First-principles data

DFT (PBE) gives Ti4Mo3Zn (Im-3m) a magnetic moment of 0.0 μ_B/atom.

r2SCAN+rVV10 predicts that AgGeBSe$_4$ (Pc) has a magnetic moment of 0.0 μ_B/atom.

a calculation of effective masses (r2SCAN on HSE06+D3's structure, without spin-orbit coupling) predicts that InSeCl (R3m) (remark: or more) has a highest hole effective mass in any crystal direction of 50 m₀.

vdW-DF-cx gives Ga$_4$Se$_3$S (P3m1) a magnetic moment of 0.0 μ_B/atom.

HSE06 hybrid DFT predicts that TlCa$_2$SbTe$_4$ (Cmmm) has a calculated minimum direct band gap of 0.72 eV and a calculated band gap in the presence of spin-orbit coupling of 0.32 eV.

HSE06 hybrid DFT predicts that AlPS$_4$ (P$\bar{4}$2c) has a calculated band gap of 3.3 eV.

HSE06 hybrid DFT gives Li3GaAl2O6 (P43212) a calculated minimum direct band gap of 6.01 eV.

r2SCAN meta-GGA predicts that NaMgBO$_3$ (C2/m) has a magnetic moment of 0.0 μ_B/atom.

PBEsol, from the optical spectrum predicts that Ca$_4$PdCd$_3$ (Im$\bar{3}$m) (wavelength: 532, thickness: 10) has a free-carrier plasma frequency ω$_p$ of 5.62 eV.

r2SCAN meta-GGA gives K$_4$Ba$_2$Sb$_2$O (I4/mmm) (remark: without LO-TO splitting) a maximum zone-center phonon frequency (no LO-TO splitting) of 309 cm⁻¹.

r2SCAN+rVV10 gives K$_2$AgBi (Cmcm) a D$_{calc}$ of 4.72 g cm⁻³, an E$_{hull}$ (compound itself excluded from the hull) of -17 meV/atom and an atomisation energy per atom of 2.29 eV/atom.

PBE+U predicts that MgMn$_2$F$_6$ (R3) has a D$_{calc}$ of 3.20 g cm⁻³.